Simulation summary

the reaction CH2CH(CH2)NC(CH2)NC(CH2)CH2* → CH2C(CH2)NC(CH2)N* + CH2CHCH2* on Ni/Si-terminated NiSi(010) (axes b < a < c) by rev-vdW-DF2 (remark: this method missed its lab check) -> intrinsic activation energy of the surface step, from the adsorbed reactant 0.96 eV
elementary step HCOOH* → CHOH* + O* on F-covered Ru(0001) with 11.8 preadsorbed F atoms per nm², supercell area of 1.02 nm² by r²SCAN+rVV10//rev-vdW-DF2 (remark: the same calculation in rev-vdW-DF2 missed its lab check on clean surfaces' barriers) -> intrinsic activation energy of the surface step, from the adsorbed reactant 1.57 eV, ETS − E(separately adsorbed products) 0.57 eV, Ea,app (from the gas-phase reactant) 0.09 eV, transition-state destabilization relative to the clean surface, both energies referenced to the gas (positive = less stable) 0.56 eV
the reaction Zr(CH3O)(MeCp)2(CH3)* → Zr(CH3O)(MeCp)(CH3)* + (MeCp)* on Al-terminated D023-ZrAl3(110) by optB88-vdW//rev-vdW-DF2 (remark: the same calculation in rev-vdW-DF2 missed its lab check; the saddle is mainly another motion than the bond's breaking) -> intrinsic activation energy of the surface step, from the adsorbed reactant 0.88 eV, Ea,app (from the gas-phase reactant) -0.59 eV
reaction Mo(C6H6)2* → Mo(cyclo[CCHCHCHCHCH])(C6H6)* + H* on Mo(321) precovered with 10.8 O per nm², supercell area of 1.67 nm² by RPBE//rev-vdW-DF2 (remark: includes a transfer of charge that depends on the cell, and is probably overstated; an adsorbed state may be short-lived; it may split as it lands) -> intrinsic activation energy of the surface step, from the adsorbed reactant 1.22 eV
*HCOOH → *CHOH + *O on CO*-precovered Ir(111), 3.9 CO* nm⁻², supercell area of 1.03 nm² by r²SCAN+rVV10//rev-vdW-DF2 (remark: the same calculation in rev-vdW-DF2 missed its lab check on clean surfaces' barriers) -> intrinsic activation energy of the surface step, from the adsorbed reactant 1.12 eV, ETS − E(separately adsorbed products) 0.83 eV, Ea,app (from the gas-phase reactant) 0.19 eV, transition-state destabilization relative to the clean surface, both energies referenced to the gas (positive = less stable) 0.21 eV
the reaction SiHCl3* → SiCl3* + H* on Si-terminated tetragonal MoSi2(112) precovered with 2.4 (CH3)3CN per nm², 1.65 nm² cell by RPBE//rev-vdW-DF2 (remark: the barrier may be too low, as DFT didn't follow the whole path; the reactant is unbound in this method, so this means little) -> intrinsic activation energy of the surface step, from the adsorbed reactant 1.04 eV
reaction Cu(P(CH3)3)(acac)* → Cu(acac)* + P(CH3)3* on Al-terminated θ-CuAl2(001) precovered with 16.4 H per nm², 1.83 nm² cell, acac: acetylacetonate by rev-vdW-DF2 (remark: this method missed its lab check on clean surfaces' barriers; the surface itself rearranges; a bond is so stretched that an adsorbate may be little more than its pieces; the layer rearranges into a higher form than its reference, and a lower one may exist; an adsorbed state may be short-lived; it may split as it lands; the saddle has no imaginary mode on a rigid slab; may include a further rebuilding of the surface) -> intrinsic activation energy of the surface step, from the adsorbed reactant 0.87 eV
the reaction Ti(CH3CH(CH3)O)4* → Ti(CH3CH(CH3)O)3(CH3C(CH3)O)* + H* on Si-terminated C54-TiSi2(111) precovered with 17.6 Ti per nm², 1.82 nm² cell by RPBE//rev-vdW-DF2 (remark: an adsorbed state may be short-lived; the surface itself rearranges; only an estimate, as no saddle converged) -> intrinsic activation energy of the surface step, from the adsorbed reactant 0.51 eV
reaction CoCp2* → Co(Cp)* + (Cp)* on Co/Si-terminated CoSi(100) precovered with 14.1 Si per nm², supercell area of 1.56 nm² by r²SCAN+rVV10//rev-vdW-DF2 (remark: the same calculation in rev-vdW-DF2 missed its lab check on clean surfaces' barriers; the energy of spin polarization is rev-vdW-DF2's; DFT didn't follow the whole path; the slab's lower magnetic state isn't used; may be off by tenths of an eV, from the treatment of spin) -> intrinsic activation energy of the surface step, from the adsorbed reactant 1.59 eV
*AlCl₄ → *AlCl₃ + *Cl on the Al/Ru-terminated RuAl(110) facet by rev-vdW-DF2 (remark: this method missed its lab check) -> intrinsic activation energy of the surface step, from the adsorbed reactant 0.21 eV
surface step Rh(acac)3* → Rh(CH₃C(O)CHC(CH₂)O)(acac)2* + H* on a slab of Rh(211) carrying 4.5 preadsorbed Si atoms per nm², 1.78 nm² cell, acac: acetylacetonate by r²SCAN+rVV10//rev-vdW-DF2 (remark: the same calculation in rev-vdW-DF2 missed its lab check on clean surfaces' barriers; the slab's lower magnetic state isn't used) -> intrinsic activation energy of the surface step, from the adsorbed reactant 0.59 eV, Ea,app (from the gas-phase reactant) -3.15 eV, transition-state destabilization relative to the clean surface, both energies referenced to the gas (positive = less stable) 0.11 eV
the reaction IrCl(CO)3* → Ir(CO)3* + Cl* on Si-terminated IrSi(011) (axes b < a < c) precovered with 10.2 H per nm², 1.57 nm² cell by r²SCAN+rVV10//rev-vdW-DF2 (remark: the same calculation in rev-vdW-DF2 missed its lab check on clean surfaces' barriers; the layer rearranges into a higher form than its reference, and a lower one may exist) -> intrinsic activation energy of the surface step, from the adsorbed reactant 0.46 eV, transition-state destabilization relative to the clean surface, both energies referenced to the gas (positive = less stable) 1.14 eV
the reaction Si3H8* → SiH3SiH2* + SiH3* on Ni-terminated δ-Ni2Si(100) (axes b < a < c) precovered with 5.7 Cl per nm², 1.05 nm² cell by rev-vdW-DF2 (remark: this method missed its lab check on clean surfaces' barriers; an adsorbed state may be short-lived; it may split as it lands; only an estimate, as no saddle converged) -> intrinsic activation energy of the surface step, from the adsorbed reactant 0.75 eV
reaction Si2H6* → SiH3SiH2* + H* on Si-terminated CoSi2(111) precovered with 2.7 Me-amd per nm², 1.49 nm² cell, Me-amd: N,N'-dimethylacetamidinate by optB88-vdW//rev-vdW-DF2 (remark: the same calculation in rev-vdW-DF2 missed its lab check on clean surfaces' barriers; the layer has a lower arrangement that the search missed) -> intrinsic activation energy of the surface step, from the adsorbed reactant 0.98 eV, Ea,app (from the gas-phase reactant) 0.07 eV
the reaction AlClI* → AlI* + Cl* on Al-terminated Ni2Al3(10-11) by rev-vdW-DF2 (remark: this method missed its lab check) -> intrinsic activation energy of the surface step, from the adsorbed reactant 0.27 eV
reaction CH3* → CH2* + H* on Si-terminated Mo3Si(110) precovered with 7.4 CH3 per nm², supercell area of 1.35 nm² by r²SCAN+rVV10//rev-vdW-DF2 (remark: the same calculation in rev-vdW-DF2 missed its lab check on clean surfaces' barriers; the layer has a lower arrangement that the search missed; the barrier may be too high, as the path starts above the reactants' lowest state) -> intrinsic activation energy of the surface step, from the adsorbed reactant 1.08 eV, transition-state destabilization relative to the clean surface, both energies referenced to the gas (positive = less stable) 0.86 eV
reaction AlH3(N(CH3)3)* → AlH3* + N(CH3)3* on Al/Ni-terminated NiAl(110) precovered with 1.2 iPr-dad per nm², 1.64 nm² cell, iPr-dad: 1,4-diisopropyl-1,4-diazabutadiene by r²SCAN+rVV10//rev-vdW-DF2 (remark: the same calculation in rev-vdW-DF2 missed its lab check on clean surfaces' barriers; the barrier may be too high, as the path starts above the reactants' lowest state) -> intrinsic activation energy of the surface step, from the adsorbed reactant 0.98 eV, Ea,app (from the gas-phase reactant) -1.27 eV
*Hf(NH₃)Br₂ → *Hf(NH₂)Br₂ + *H on the Hf/N-terminated HfN(100) facet by rev-vdW-DF2 (remark: this method missed its lab check; the barrier may be too low, as DFT didn't follow the whole path) -> intrinsic activation energy of the surface step, from the adsorbed reactant 0.62 eV
the reaction WCl* → W* + Cl* on Si-terminated tetragonal WSi2(112) precovered with 4.8 I per nm², 1.24 nm² cell by rev-vdW-DF2 (remark: this method missed its lab check on clean surfaces' barriers; the saddle has no imaginary mode on a rigid slab; the surface itself rearranges; the layer rearranges into a higher form than its reference, and a lower one may exist) -> intrinsic activation energy of the surface step, from the adsorbed reactant 0.39 eV, transition-state destabilization relative to the clean surface, both energies referenced to the gas (positive = less stable) -0.25 eV
F-transfer step from adsorbed CF₃ to the Pt(111) surface, CF₃* → CF₂* + F* by RPBE//rev-vdW-DF2 -> intrinsic activation energy of the surface step, from the adsorbed reactant 0.93 eV
dissociation of Mo(cyclo[CCHCHCHCHCH])* into Mo* and cyclo[CCHCHCHCHCH]* on the Si-terminated Mo₅Si₃(110) surface by RPBE//rev-vdW-DF2 (remark: DFT didn't follow the whole path; the saddle is mainly another motion than the bond's breaking) -> intrinsic activation energy of the surface step, from the adsorbed reactant 2.11 eV
Si₂H₆* → SiH₃SiH₂* + H* over Si-terminated NiSi₂(111) in the presence of 1.7 PF₃ per nm², supercell area of 1.15 nm² by RPBE//rev-vdW-DF2 (remark: the reactant is unbound in this method, so this means little) -> intrinsic activation energy of the surface step, from the adsorbed reactant 0.69 eV
reaction AlH3(N(CH3)3)* → AlH2(N(CH3)3)* + H* on Al/Ir-terminated IrAl(110) precovered with 15.6 Ir per nm², supercell area of 1.02 nm² by r²SCAN+rVV10//rev-vdW-DF2 (remark: the same calculation in rev-vdW-DF2 missed its lab check on clean surfaces' barriers; a bond is so stretched that an adsorbate may be little more than its pieces; an adsorbed state may be short-lived; it may split as it lands) -> intrinsic activation energy of the surface step, from the adsorbed reactant 0.21 eV
breakup of surface-bound ScBr₂ into an adsorbed ScBr fragment and one bromine adatom on the scandium/silicon-terminated (010) face of ScSi (c the shortest axis, b the longest) by rev-vdW-DF2 (remark: this method missed its lab check) -> intrinsic activation energy of the surface step, from the adsorbed reactant 1.13 eV
adsorbed cyclo[C(CH₃)(SiI₂)CHCHCHCH] → adsorbed methylcyclopentadienyl + adsorbed SiI₂ on ZrSi₂(021), Si-terminated, axes c < a < b by RPBE//rev-vdW-DF2 -> intrinsic activation energy of the surface step, from the adsorbed reactant 0.12 eV